DFT results

With WC, we obtain for orthorhombic ordered Ta<sub>0.4</sub>Nb<sub>0.6</sub>N(010) (space group Amm2) (7.4 Å thin film) a density of states within about 0.2 eV of the Fermi energy of 0.551 states/eV per atom.

Calculations on the (100) surface of LaCoSi (space group P4/nmm) (10.1 Å film) with LDA yield a density of states within about 0.2 eV of the Fermi energy of 0.602 states/eV per atom and a largest single-site spin moment (m<sub>max</sub>) of 0.000 μ_B.

Calculations on the (010) surface of NiSb2 (space group Pnnm) (15.7 Å film) with PBEsol yield a density of states within about 0.2 eV of the Fermi energy of 0.491 states/eV per atom.

With PBEsol, we obtain for orthorhombic TaNi<sub>3</sub> (space group Pmmn) a density of states within about 0.2 eV of the Fermi energy of 0.635 states/eV per atom.